Simulation summary

CaIn5O8 (F-43m), (111) surface, ending in half a plane of In over Ca and, on the other side, ending in half a plane of In over In and 3 O by DFT-r2SCAN => surface energy γ̄ (mean of top and bottom surfaces) 0.89 J m⁻², half the trace of the mean surface stress tensor (tensile positive) 1.1 N/m
BaGd2PdO5 (001) (P4/mbm, #127), terminated by half a plane of O, with Gd2O beneath and, on the other side, terminated by half a plane of O, with BaPd beneath by DFT-r2SCAN => surface energy γ̄ (mean of top and bottom surfaces) 1.56 J m⁻², filled surface-state position with respect to the VB maximum 0.30 eV, empty surface state depth below EC 1.30 eV, half the trace of the mean surface stress tensor (tensile positive) -0.6 N/m
SrMnRuAs2 (101) (I-4m2, #119), As-terminated, with Ru beneath and, on the other side, As-terminated, with Mn beneath by DFT-r2SCAN => surface energy γ̄ (mean of top and bottom surfaces) 1.00 J m⁻², half the trace of the mean surface stress tensor (tensile positive) 0.4 N/m
MnFe4Si3 (100) (Amm2, #38), terminated by half a plane of Fe, with Mn2FeSi3 beneath and, on the other side, terminated by half a plane of Fe, with Fe3Si3 beneath by DFT-r2SCAN => surface energy γ̄ (mean of top and bottom surfaces) 1.84 J m⁻², half the trace of the mean surface stress tensor (tensile positive) 1.7 N/m
Er2Fe2Si2C (100) (C2/m, #12), Er-terminated, with C beneath and, on the other side, Si-terminated, with Fe beneath by DFT-r2SCAN => surface energy γ̄ (mean of top and bottom surfaces) 2.08 J m⁻², half the trace of the mean surface stress tensor (tensile positive) 0.6 N/m
MnFe3Si4 (10-11) (R3, #146), FeSi-terminated, with Si beneath and, on the other side, FeSi-terminated, with MnSi beneath by DFT-r2SCAN => surface energy γ̄ (mean of top and bottom surfaces) 1.99 J m⁻², half the trace of the mean surface stress tensor (tensile positive) 1.8 N/m
Ag2HgSnTe2Se2 (111) (Fmm2, #42), terminated by half a plane of Te, with Hg beneath and, on the other side, terminated by half a plane of Te, with Ag beneath by r²SCAN+rVV10 => surface energy γ̄ (mean of top and bottom surfaces) 0.46 J m⁻², half the trace of the mean surface stress tensor (tensile positive) 0.3 N/m
Co4ZnSi3 (10-11) (R3, #146), CoSi-terminated, with CoSi and Co beneath and, on the other side, CoZn-terminated, with Si beneath by DFT-r2SCAN => surface energy γ̄ (mean of top and bottom surfaces) 2.02 J m⁻², half the trace of the mean surface stress tensor (tensile positive) 2.1 N/m
Ag3InAl2Se6 (110) (I-4, #82), Se-terminated, with Ag3Al3Se4 beneath and, on the other side, terminated by 3 Se, with Ag3In2Al beneath by r²SCAN+rVV10 => surface energy γ̄ (mean of top and bottom surfaces) 0.51 J m⁻², half the trace of the mean surface stress tensor (tensile positive) 0.7 N/m
BaFe2(PO4)2 (001) (P1, #1), Fe-terminated, with O beneath and, on the other side, Fe-terminated, with 3 O beneath by r²SCAN+U => surface energy γ̄ (mean of top and bottom surfaces) 0.82 J m⁻², half the trace of the mean surface stress tensor (tensile positive) -1.3 N/m
Sc3AgAl3Si2 (P-62m), (10-10) surface, ending in half a plane of ScAgAl over Al by DFT-r2SCAN => surface energy γ̄ (mean of top and bottom surfaces) 1.32 J m⁻², half the trace of the mean surface stress tensor (tensile positive) 1.7 N/m
Co3FeS4 (111) (P-43m, #215), Fe-terminated, with 4 S beneath and, on the other side, terminated by 3 Co, with 4 S beneath by DFT-r2SCAN => surface energy γ̄ (mean of top and bottom surfaces) 0.62 J m⁻², half the trace of the mean surface stress tensor (tensile positive) -0.3 N/m
Sc4Mg3Hf (100) (P4/mmm, #123), terminated by 4 Sc, with Mg3Hf beneath and, on the other side, Mg3Hf-terminated, with 4 Sc beneath by DFT-r2SCAN => surface energy γ̄ (mean of top and bottom surfaces) 1.38 J m⁻², half the trace of the mean surface stress tensor (tensile positive) 1.1 N/m
ordered Ga0.75Al0.25N (010) (Pm, #6), GaAlN2-terminated, with Ga2N2 beneath and, on the other side, Ga2N2-terminated, with GaAlN2 beneath by DFT-r2SCAN => surface energy γ̄ (mean of top and bottom surfaces) 2.09 J m⁻², empty surface state depth below EC 0.22 eV, half the trace of the mean surface stress tensor (tensile positive) -0.9 N/m
Fe5B6 (Cmmm), (001) surface, ending in Fe3B2 over Fe2B4 and, on the other side, ending in Fe2B4 over Fe3B2 by DFT-r2SCAN => surface energy γ̄ (mean of top and bottom surfaces) 2.75 J m⁻², half the trace of the mean surface stress tensor (tensile positive) 1.4 N/m
La2RuRh3As4 (100) (P-4m2, #115), LaRuRhAs2-terminated, with LaRh2As2 beneath and, on the other side, LaRh2As2-terminated, with LaRuRhAs2 beneath by DFT-r2SCAN => surface energy γ̄ (mean of top and bottom surfaces) 1.08 J m⁻², half the trace of the mean surface stress tensor (tensile positive) 2.5 N/m
ZnMnHfS4 (001) (Imma, #74), Hf2S4-terminated, with Zn beneath and, on the other side, Zn-terminated, with 2 S beneath by DFT-r2SCAN => surface energy γ̄ (mean of top and bottom surfaces) 0.61 J m⁻², half the trace of the mean surface stress tensor (tensile positive) 0.8 N/m
chalcopyrite AgInTe2 (101), Ag-terminated, with Te and Ag beneath and, on the other side, Te-terminated, with In, Te and In beneath by r²SCAN+rVV10 => surface energy γ̄ (mean of top and bottom surfaces) 0.41 J m⁻², half the trace of the mean surface stress tensor (tensile positive) 0.2 N/m
B2 ScPd (111), Sc-terminated, with Pd beneath and, on the other side, Pd-terminated, with Sc beneath by DFT-r2SCAN => surface energy γ̄ (mean of top and bottom surfaces) 1.48 J m⁻², half the trace of the mean surface stress tensor (tensile positive) 1.6 N/m
Hf2AlN (0001) (R-3m, #166), Al-terminated, with Hf beneath and, on the other side, Hf-terminated, with N beneath by DFT-r2SCAN => surface energy γ̄ (mean of top and bottom surfaces) 2.02 J m⁻², half the trace of the mean surface stress tensor (tensile positive) 1.8 N/m
Ca2PdGe3 (11-20) (P6/mmm, #191), terminated by half a plane of CaGe2, with CaPdGe beneath by DFT-r2SCAN => surface energy γ̄ (mean of top and bottom surfaces) 1.23 J m⁻², half the trace of the mean surface stress tensor (tensile positive) 0.9 N/m
Y4PtGa3 (101) (Imm2, #44), Ga-terminated, with Y and Pt beneath and, on the other side, Y-terminated, with Y, Ga, Y and Ga beneath by DFT-r2SCAN => surface energy γ̄ (mean of top and bottom surfaces) 1.43 J m⁻², half the trace of the mean surface stress tensor (tensile positive) 1.2 N/m
Sc2PdCu (P4/mmm), (001) surface, ending in Cu over Sc and, on the other side, ending in Sc over Pd by DFT-r2SCAN => surface energy γ̄ (mean of top and bottom surfaces) 1.73 J m⁻², half the trace of the mean surface stress tensor (tensile positive) 0.5 N/m
Tb4FeGa12 (110) (Im-3m, #229), terminated by half a plane of Ga, with Tb2Ga2 beneath and, on the other side, terminated by half a plane of Ga, with 2 Ga and Tb2FeGa2 beneath by DFT-r2SCAN => surface energy γ̄ (mean of top and bottom surfaces) 1.24 J m⁻², half the trace of the mean surface stress tensor (tensile positive) 0.7 N/m
coldwellite (Pd3Ag2S), (110) surface plane, terminated by 2 Ag (out of Ag2S), with 2 Ag beneath and, on the other side, terminated by S (out of Ag2S), with 2 Pd beneath by DFT-r2SCAN => surface energy γ̄ (mean of top and bottom surfaces) 1.01 J m⁻², half the trace of the mean surface stress tensor (tensile positive) 1.1 N/m
Mg3RhPd2 (P4/mmm), (100) surface, ending in 3 Mg over RhPd2 and, on the other side, ending in RhPd2 over 3 Mg by DFT-r2SCAN => surface energy γ̄ (mean of top and bottom surfaces) 1.76 J m⁻², half the trace of the mean surface stress tensor (tensile positive) 0.7 N/m
AgGaGeSe4 (I-4), (110) surface, ending in Se over Ge and, on the other side, ending in AgGaSe2 over Se by r²SCAN+rVV10 => surface energy γ̄ (mean of top and bottom surfaces) 0.54 J m⁻², filled surface-state position with respect to the VB maximum 0.11 eV, half the trace of the mean surface stress tensor (tensile positive) 0.5 N/m
Ru5Pt (0001) (P-62m, #189), terminated by 3 Ru, with Ru2Pt beneath and, on the other side, Ru2Pt-terminated, with 3 Ru beneath by DFT-r2SCAN => surface energy γ̄ (mean of top and bottom surfaces) 2.67 J m⁻², half the trace of the mean surface stress tensor (tensile positive) 4.3 N/m
YRhIn (0001) (P-62m, #189), Rh2In3-terminated, with Y3Rh beneath and, on the other side, Y3Rh-terminated, with Rh2In3 beneath by DFT-r2SCAN => surface energy γ̄ (mean of top and bottom surfaces) 1.37 J m⁻², half the trace of the mean surface stress tensor (tensile positive) 0.8 N/m
MoP (101) (I4_1md, #109), P-terminated, with Mo beneath by DFT-r2SCAN => surface energy γ̄ (mean of top and bottom surfaces) 2.30 J m⁻², half the trace of the mean surface stress tensor (tensile positive) 2.4 N/m
Ti2CrPt (100) (P4/mmm, #123), terminated by 2 Ti, with CrPt beneath and, on the other side, CrPt-terminated, with 2 Ti beneath by DFT-r2SCAN => surface energy γ̄ (mean of top and bottom surfaces) 2.28 J m⁻², half the trace of the mean surface stress tensor (tensile positive) 2.4 N/m
Pt2RhSb (101) (P4/mmm, #123), PtRh-terminated, with PtSb beneath and, on the other side, PtSb-terminated, with PtRh beneath by DFT-r2SCAN => surface energy γ̄ (mean of top and bottom surfaces) 1.26 J m⁻², half the trace of the mean surface stress tensor (tensile positive) 1.8 N/m